Computed values

[hybrid DFT (HSE06)] (001)-oriented LiPoO2Br surface (P2_1/m), thickness t = 14.4 Å: calculated direct gap Eg,dir = 2.966 eV
[EAM (force field)] Pt4CoNiCu8 (P2/m): incompressibility = 150 GPa
[MACE-MPA-0 (machine-learned potential)] Hf3ZnO (Cmcm): softest optical mode frequency at q = 0 (negative if unstable) = 65.32 cm-1
[SevenNet-0 (machine-learned potential)] FeNiAu2 (P4mm), silver replacing nickel, on 1 of 8 sublattice sites: substitutional energy = 0.7 eV
[rev-vdW-DF2] Zr2Se3Te (Cc): average nearest-neighbor distance around Zr (CN = 6) = 2.750 Å
[PBEsol+DMFT] zinc orthotitanate (P4_322), molybdenum replacing titanium, on 1 of 4 sublattice sites: largest local d moment surviving at long times in the paramagnet = 1.745 μB, largest instantaneous d-shell moment m_inst = 2.125 μB
[MACE-MPA-0 (machine-learned potential)] Ni5Ru3Si12 (C222): volume per atom = 13 Å³/atom
[DFT (r2SCAN)] (100)-oriented CaPd2PAs surface (I4mm), thickness t = 4.2 Å: specific surface energy = 0.9 J m⁻²
[DFT (r2SCAN)] GaAl2P3 (P3m1), neutral phosphorus vacancy (next to 4 Al), 24-atom simulation cell: calculated energy gap between occupied and unoccupied states = 0.000 eV
[DFT (r2SCAN)] (11-20)-oriented Nb4CuGaC2 surface (P-6m2), thickness t = 4.7 Å: work function φ = 3.8 eV
[DFT (PBEsol)] MnRhP (P31m): unit-cell edge length a = 6.142 Å, lattice constant c = 3.511 Å
[hybrid DFT (HSE06)] CaCoGa4 (P2_1/m), aluminum replacing cobalt, on 1 of 4 sublattice sites: density of states within about 0.4 eV of the Fermi energy = 0.313 states/eV per atom